First-principles data

Compound & Case & Theory & Remark & Result \\
\hline
hexafluorobutadiene adsorbed on β-Si3N4(0001) with 6.0 NH2 and 6.0 NH per nm² & molecular adsorption, coverage 0.67 nm⁻² & rev-vdW-DF2//r2SCAN+rVV10 & not checked against measurements & adsorption energy E_ads (negative = exothermic) -0.33 eV \\
pyridine adsorbed on a free sheet of graphene & molecular adsorption, coverage 0.77 nm⁻² & RPBE-D3//r2SCAN+rVV10 & - & adsorption energy E_ads (negative = exothermic) -0.41 eV \\
adsorbed CH3CH(CH3)CH3 on ε-TaN(10-11) (N termination) & - & rev-vdW-DF2 & this method missed its lab check & E_ads (negative if bound) -0.69 eV; reaction energy of formation from gaseous CH4 and gaseous H2 1.20 eV \\
AlCpCl2 adsorbed on Al-terminated RuAl(100) & - & RPBE//rev-vdW-DF2 & the same calculation in rev-vdW-DF2 missed its lab check & E_ads (negative if bound) -1.23 eV; ΔE_form (ref. Al(s), CH4(g), HCl(g), H2(g)) 3.19 eV \\
CO on a fluorinated rutile TiO2(110) slab with 5.2 terminal and 5.2 bridging F per square nanometre & molecular adsorption, coverage 0.87 nm⁻² & ωB97M-V//r2SCAN+rVV10 & not checked against measurements; depends on the slab's thickness; the surface is metastable, as it has a lower form & adsorption energy E_ads (negative = exothermic) -0.15 eV \\
CH3C(CH2)NH2/Rh(111) adsorption system & - & optB88-vdW//rev-vdW-DF2 & the same calculation in rev-vdW-DF2 missed its lab check & E_ads (negative if bound) -1.86 eV; formation energy relative to CH4(g), NH3(g) and H2(g) 1.36 eV \\
MgCp2 adsorbed on bare Si0.5Ge0.5(100), with buckled dimers (p(2×2)) & molecular adsorption, coverage 0.82 nm⁻² & rev-vdW-DF2//r2SCAN+rVV10 & the same calculation in r2SCAN+rVV10 missed its lab check; partly dissociated, with a bond stretched by over 18%; one random arrangement of the alloy & adsorption energy E_ads (negative = exothermic) -1.63 eV \\
W(NtBu)2(NMe2)2 adsorbed on fluorinated β-Ga2O3(010), with 2.9 terminal F and 8.7 bridging F per nm² & molecular adsorption, coverage 0.49 nm⁻² & rev-vdW-DF2//r2SCAN+rVV10 & not checked against measurements; the surface is metastable, as it has a lower form & adsorption energy E_ads (negative = exothermic) -2.67 eV \\
adsorbed CHF3 on a bare monoclinic HfO2 (-111) surface & molecular adsorption, coverage 0.76 nm⁻² & RPBE-D3//r2SCAN+rVV10 & not checked against measurements & adsorption energy E_ads (negative = exothermic) -0.40 eV \\
trimethyl(pyrrolidino)silane adsorbed on TiN(111), with a full layer of O in the places of the next N, and H on one O in three & molecular adsorption, coverage 1.08 nm⁻² & r2SCAN+rVV10 & not checked against measurements; an idealized termination; at best metastable, as a reacted form is lower in r2SCAN+rVV10 & adsorption energy E_ads (negative = exothermic) -0.76 eV \\
H2 adsorbed on (110)-oriented, Al/Ni-terminated NiAl after prior adsorption of 7.5 Cl atoms per nm² & 0.94 nm² of surface per periodic cell & r2SCAN+rVV10//rev-vdW-DF2 & the same calculation in rev-vdW-DF2 missed its lab check on clean surfaces & E_ads (negative if bound) -0.41 eV \\
SiHCl3/Co(0001), clean surface & molecular adsorption, coverage 1.19 nm⁻² & vdW-DF2 & the same calculation in r2SCAN+rVV10 missed its lab check; at best metastable, as a reacted form is lower in r2SCAN+rVV10 & adsorption energy E_ads (negative = exothermic) -0.36 eV \\